Calculated properties

compound	space group	system	method	remark	isotropic component of the tin-119 hyperfine tensor [MHz]	anisotropic ¹¹⁹Sn hyperfine coupling constant b (A∥ = a + 2b) [MHz]
rutile SnO2	P42/mnm	Y on Sn's site, charge +1, spin 1, about C2v symmetry, nucleus: Sn with 6 O at 2.06 to 2.07 Å, 3.7 Å from the atom with the most spin, mean of 2 alike	PBEsol on HSE06 geometries	not a gapped ground state in this method; the isotropic part lacks core polarization	16.9	-0.20